{"formula": "amorphous In-Ga-O with In:Ga = 1:5", "case": "Ga atom (bonded to 5 O; 3.28 Å from the defect) at interstitial H (charge -1; as H on metal; nearest metals Ga at 1.5 Å, Ga at 2.3 Å, Ga at 2.9 Å, Ga at 3.3 Å and In at 3.4 Å)", "xc": "r2SCAN meta-GGA", "remark": "not checked against measurements; a learned potential made the glass; usually not the lowest form at this charge; without the cell's charged background, about 0.2 eV higher per unit of positive charge; with the core hole its sign may differ", "ΔE_B(Ga 1s, initial state) with respect to the pristine-film Ga average [eV]": -0.12, "change in the atom's initial-state Ga 1s binding energy on introducing the defect [eV]": 0.06}